First-principles data

PET-OMat-S (machine-learned potential) run on HgZnS₂ (Cm) finished: lowest optical phonon at the zone centre (negative if imaginary) = 25.39 cm⁻¹
r2SCAN run on CuAl2 (P21/m) finished: resistivity at 300 K = 6 μΩ cm [experimental value: CuAl2 (body-centered tetragonal, I4/mcm): resistivity 8 μΩ cm]